Interstitial nitrogen adjacent to a vacant silicon site in hafnium disilicide in Cmcm (vacancy at the Si 4c site, NN shell Si at 2.39 Å) was studied in RPBE + defect scattering theory (remark: not checked against measurements), where its residual resistivity in the dilute limit (averaged over directions) equals 56.1 μΩ cm per at.%.

Interstitial nitrogen adjacent to a vacant titanium site in TiAl2 in Cmmm (cell chosen so that a < b) was studied in r2SCAN + defect scattering theory (remark: not checked against measurements), where its residual resistivity in the dilute limit (averaged over directions) equals 58.3 μΩ cm per at.%, its residual resistivity in the dilute limit (along a) equals 41.7 μΩ cm per at.%, its residual resistivity in the dilute limit (along b) equals 61.4 μΩ cm per at.% and its residual resistivity in the dilute limit (along c) equals 71.8 μΩ cm per at.%.